formula	case	functional	remark	result
α-cristobalite SiO2(101) with 4.9 single silanols per nm²	band of the antisymmetric deformation of CH3 bonded to In (4 modes per cell) at the reacting site after the step Hf-O-H* + InMe3 → Hf-O-InMe2* + CH4 (earlier: HfCl4 binds at O-H and loses Cl as HCl, then H2O replaces the grafted group's Cl with OH, releasing HCl (three times)), 1.6 nm² cell	DFT-PBEsol	such values missed their lab check in r2SCAN+rVV10; noisy force constants; the product may have lower forms	intensity-weighted average harmonic wavenumber 1382 cm^-1
hydroxylated monoclinic HfO2(-111), with 2.3 terminal OH and 2.3 bridging OH per nm²	band of the Hf-O stretch of O bonded to Hf and Mo (mixed with the Hf-O stretch of OH bonded to three Hf; the lower in wavenumber of 2 such; one mode per cell) at the reacting site after the step O-H* + O-MoO2Cl* → (O)2MoO2* + HCl (earlier: MoO2Cl2 binds at O-H and loses Cl as HCl), 1.3 nm² cell	rev-vdW-DF2	such values missed their lab check in r2SCAN+rVV10; other bonds also changed, which the equation doesn't show; the product may have lower forms; less sure, as it couples to atoms that were held	harmonic vibrational wavenumber ν̃ 436 cm^-1